First-principles data

- Si(100)-(2×1), with one H on each dimer atom, reaction Si-H* + VCl4 → Si-VCl3* + HCl (ligand exchange on a hydrogen-ended surface), 1.18 nm² cell: HSE06-D3(BJ)//r²SCAN+rVV10 with a CCSD(T) cluster correction (remark: not checked against measurements) energy cost of desorbing the gaseous product from the surface 0.14 eV
- SiO$_2$(101) surface (α-cristobalite) bearing 4.9 OH/nm² as single silanols, reaction O-Sb(OEt)2* + Sb(SiMe3)3 → O-Sb(OEt)(Sb(SiMe3)2)* + SiMe3(OEt) (ligand swap with a co-reactant; following O-H* + Sb(OEt)3 → O-Sb(OEt)2* + EtOH; the grafted Sb is bonded to one O of the surface), 1.63 nm² surface cell: RPBE//r²SCAN+rVV10 (remark: not checked against measurements; includes a rearrangement after desorption) energy cost of desorbing the gaseous product from the surface -1.64 eV
- amorphous AlOF, ligand transfer F* + SiBr4 → Br* + SiFBr3, which hands Br to a top Al atom (originally bonded to 4 F and 2 O), 1.39 nm² cell: RPBE//r²SCAN+rVV10 (remark: not checked against measurements; includes a rearrangement after desorption; one site of one small amorphous model; the starting site has a lower form) desorption energy of the gaseous reaction product -1.34 eV
- NiCl$_2$ (10-14), ligand transfer Cl* + SiI(CH3)3 → I* + SiCl(CH3)3, which hands I to a top Ni atom (originally bonded to 5 Cl), 1.44 nm² surface cell: HSE06-D3(BJ)//r²SCAN+rVV10 (remark: not checked against measurements; includes a rearrangement after desorption) desorption energy of the gaseous reaction product -0.09 eV
- a-Si$_2$N$_2$O slab carrying 1.7 NH$_2$, 3.4 OH and 3.4 NH per nm² of surface, etch step (*NH)(*O)SiF2 + HF(g) + HF(g) → (*NH)SiF3 + *OH + HF(g) (HF breaking the Si-O back bond, with a second HF as the proton's relay; once the site has reacted with 1 HF), at the Si initially bonded to F at 1.58 and 1.60 Å, O at 1.62 Å and N at 1.68 Å, breaking its 1.62 Å bond, 1.18 nm² cell: RPBE//r²SCAN+rVV10 (remark: not checked against measurements; a better way to the gas may need less; its edge-sharing tetrahedra may be unusually reactive; one patch of a glass that a learned potential made; one site of one small amorphous model; the surface is metastable, as it has a lower form) energy required to desorb the volatile reaction product 0.28 eV
- β-Si3N4(0001) with 6.0 NH2 and 6.0 NH per nm², etch step (*N)2(*NH)Si(NH2) + HF(g) + HF(g) → (*N)(*NH)SiF(NH2) + *NH + HF(g) (HF breaking the Si-N back bond (to *N), with a second HF as the proton's relay), 1.50 nm² cell: RPBE//r²SCAN+rVV10 (remark: not checked against measurements; a better way to the gas may need less) desorption energy of the gaseous reaction product 0.09 eV
- Si$_{0.5}$Ge$_{0.5}$(100)-(2×1) surface, each dimer atom capped by one Cl, etch step (*Si)SiCl3 + Cl(g) → *Si• + SiCl4(g) (Cl• breaking the last Si-Si back bond; once the site has reacted with 2 Cl2), Si site with initial bonds d(Si–Cl) = 2.05, 2.06 and 2.06 Å, d(Si–Si) = 2.46 Å, A$_{cell}$ = 1.22 nm²: HSE06-D3(BJ)//r²SCAN+rVV10 (remark: not checked against measurements; includes the strain of a crowded layer; one random arrangement of the alloy) desorption energy of the gaseous reaction product 0.41 eV
- zinc-blende ZnS(110) with one H$_2$S per top Zn, two thirds intact and one third split into SH and H, etch step *Zn + *SH + HCl(g) → *Zn-Cl + H2S(g) (HCl turning SH into H2S), 1.22 nm² surface cell: HSE06-D3(BJ)//r²SCAN+rVV10 (remark: not checked against measurements; includes a rearrangement after desorption; the product is barely a minimum; the reference surface relaxed to a lower form) desorption energy of the gaseous reaction product -0.42 eV